dissociation of adsorbed CHC into adsorbed C2 and H on Si/Ti-terminated C54 TiSi2(131) (a < b < c setting) / optB88-vdW//rev-vdW-DF2 (remark: the same calculation in rev-vdW-DF2 missed its lab check) / forward activation barrier from the adsorbed reactant 0.98 eV